DFT results

- Ir7La3Pt2 (C2/m, no. 12), hafnium dopant on a lanthanum site (16-fold site), 1 in 9: r2SCAN meta-GGA substitution energy E_sub 0.22 eV
- Cd5S4Se (I-4), (100) surface, 9.3 Å film: DFT (PBEsol) electron affinity 4.74 eV
- AlCoFe7Nb3 (P3m1, no. 156), neutral iron vacancy defect (next to 1 Co and 5 Fe), 36-atom cell: r2SCAN meta-GGA (remark: not the ground state) density of electronic states g(E) within roughly 0.4 eV on either side of the Fermi level 0.804 states/eV per atom, spin polarization P close to the Fermi level 12.92 %, net μ_spin per cell 45.87 μB, maximum atom-resolved spin moment 2.613 μB
- CaIrO3-type magnesium metagermanate, molybdenum dopant on a germanium site, 1 in 6: DFT-LDA (remark: doubtful: differences from other cells or methods may come from unequal k-meshes, smearings or other settings) maximum atom-resolved spin moment 1.411 μB
- ordered Cd0.2Hg0.2Zn0.6Te(11-20) (R3m, no. 160), 8.8 Å film: r2SCAN+D4 electron affinity 3.67 eV
- Ru4ScZr3(10-10) (R-3m, no. 166), 5.3 Å film: HSE06 hybrid DFT electron work function 3.50 eV
- Sn3Ge3Si (Cm), As substituting for Sn (site 5 of 6), 1 in 18: r2SCAN meta-GGA unit-cell parameter a 7.360 Å, lattice constant b 4.244 Å, lattice parameter c 24.64 Å, doped-site bond distance d_avg, averaged over the 4 nearest neighbours 2.591 Å, relative change in mean atomic volume -0.439 %
- NiPd2Zn (Fm-3m, no. 225), silver dopant on a palladium site, 1 in 16: r2SCAN meta-GGA (remark: doubtful: the cells may be in different spin or electronic states, so their differences needn't come from the stated change) unit-cell parameter a 5.997 Å, relative change in mean atomic volume 0.763 %
- Mg2HgO3 (C2/m): rev-vdW-DF2 (remark: doubtful: the cell and its end members may not have kept one structure) formation energy referenced to the P3221 phases of HgO and MgO 185.2 meV per atom
- CaRb2Se4Zn2(010) (C2/m, no. 12), 6.2 Å film: BEEF-vdW electron affinity 3.44 eV
- CsCuK4O2Se (P4/mmm, no. 123), cadmium dopant on a copper site, 1 in 4: DD-r2SCANH calculated largest spacing between adjacent energy levels near the Fermi level 2.067 eV, net μ_spin per cell 1 μB, maximum atom-resolved spin moment 0.115 μB
- Pb3S4Sn (Pm, no. 6), bismuth dopant on a tin site, 1 in 4: DFT-LDA calculated occupied-unoccupied gap 0.000 eV